{"formula": "Si2Te3", "sg": "P-3, trigonal", "xc": "HSE06 hybrid DFT", "magnetic moment [Bohr magnetons per atom]": 0.00}
{"formula": "SmPd5Au4", "sg": "Cmmm, orthorhombic", "xc": "r2SCAN meta-GGA", "remark": "4f moments left out", "magnetic moment [Bohr magnetons per atom]": 0.00}
{"formula": "Ti3Ag3C2", "sg": "R-3m, rhombohedral", "xc": "r2SCAN meta-GGA", "magnetic moment [Bohr magnetons per atom]": 0.00}
{"formula": "YBeSi", "sg": "P63/mmc, hexagonal", "xc": "GGA-PBEsol", "magnetic moment [Bohr magnetons per atom]": 0.00}
{"formula": "CdTe2", "sg": "R-3m", "xc": "r2SCAN+rVV10", "magnetic moment [Bohr magnetons per atom]": 0.00}
{"formula": "K6MgBr2Cl6", "sg": "Fm-3m", "xc": "r2SCAN meta-GGA", "magnetic moment [Bohr magnetons per atom]": 0.00}
{"formula": "Hf2TcB2", "sg": "P4/mbm, tetragonal", "xc": "r2SCAN meta-GGA", "magnetic moment [Bohr magnetons per atom]": 0.00}
{"formula": "VTcN", "sg": "P4/nmm, tetragonal", "xc": "r2SCAN meta-GGA", "magnetic moment [Bohr magnetons per atom]": 0.00}
{"formula": "Ca3Mg(CO3)4", "sg": "P21, monoclinic", "xc": "r2SCAN meta-GGA", "magnetic moment [Bohr magnetons per atom]": 0.00}
{"formula": "Ba2AgCd2V3O12", "sg": "I41/acd, tetragonal", "xc": "r2SCAN meta-GGA", "magnetic moment [Bohr magnetons per atom]": 0.00}
{"formula": "Ca2Y", "sg": "I4/mmm", "xc": "GGA-PBEsol", "magnetic moment [Bohr magnetons per atom]": 0.32}
{"formula": "CaZn3Sb8O16", "sg": "P2, monoclinic", "xc": "r2SCAN+rVV10", "magnetic moment [Bohr magnetons per atom]": 0.00}
{"formula": "rock-salt RbH", "sg": "Fm-3m, cubic", "xc": "r2SCAN meta-GGA", "magnetic moment [Bohr magnetons per atom]": 0.00}
{"formula": "Li3MoO4", "sg": "Pc, monoclinic", "xc": "r2SCAN+U", "magnetic moment [Bohr magnetons per atom]": 0.12}
{"formula": "Pt2TiO6", "sg": "Pbcn", "xc": "r2SCAN meta-GGA", "magnetic moment [Bohr magnetons per atom]": 0.00}
{"formula": "CdMo3Se4", "sg": "P-1, triclinic", "xc": "r2SCAN meta-GGA", "magnetic moment [Bohr magnetons per atom]": 0.00}
{"formula": "YTc2Si2", "sg": "I4/mmm, tetragonal", "xc": "r2SCAN+rVV10", "remark": "the magnetic order is undecided", "magnetic moment [Bohr magnetons per atom]": 0.09}
{"formula": "V2F5", "sg": "C2/c, monoclinic", "xc": "r2SCAN meta-GGA", "magnetic moment [Bohr magnetons per atom]": 0.71}
{"formula": "LiGaO2", "sg": "Pnma", "xc": "r2SCAN+U", "magnetic moment [Bohr magnetons per atom]": 0.00}
{"formula": "GdMnNiCu3", "sg": "Amm2", "xc": "r2SCAN meta-GGA", "magnetic moment [Bohr magnetons per atom]": 0.60}
{"formula": "Sb2S5", "sg": "Ama2, orthorhombic", "xc": "r2SCAN+rVV10", "magnetic moment [Bohr magnetons per atom]": 0.00}
{"formula": "Hf4Nb2O13", "sg": "Ima2, orthorhombic", "xc": "r2SCAN meta-GGA", "magnetic moment [Bohr magnetons per atom]": 0.00}
{"formula": "LaP", "sg": "P63/mmc, hexagonal", "xc": "r2SCAN meta-GGA", "magnetic moment [Bohr magnetons per atom]": 0.00}
{"formula": "ordered MgSe0.5S0.5", "sg": "P-4m2, tetragonal", "xc": "r2SCAN meta-GGA", "magnetic moment [Bohr magnetons per atom]": 0.00}
{"formula": "Ca3YAlGeTe2O14", "sg": "C2/m, monoclinic", "xc": "HSE06 hybrid DFT", "magnetic moment [Bohr magnetons per atom]": 0.00}
{"formula": "CdInAlSiP4", "sg": "Pc, monoclinic", "xc": "HSEsol", "magnetic moment [Bohr magnetons per atom]": 0.00}
{"formula": "RhIr3Sb4Se4", "sg": "R3", "xc": "r2SCAN meta-GGA", "magnetic moment [Bohr magnetons per atom]": 0.00}
{"formula": "ScSbO4", "sg": "P-421m", "xc": "r2SCAN meta-GGA", "magnetic moment [Bohr magnetons per atom]": 0.00}
{"formula": "NiAl4", "sg": "Imma, orthorhombic", "xc": "r2SCAN meta-GGA", "magnetic moment [Bohr magnetons per atom]": 0.00}
{"formula": "LiZr3TaN6", "sg": "C2", "xc": "GGA-PBEsol", "magnetic moment [Bohr magnetons per atom]": 0.00}
{"formula": "Fe2O(PO4)", "sg": "C2/c, monoclinic", "xc": "r2SCAN+U", "magnetic moment [Bohr magnetons per atom]": 0.00}
{"formula": "CsRb3Mg2I8", "sg": "Pm", "xc": "r2SCAN+rVV10", "magnetic moment [Bohr magnetons per atom]": 0.00}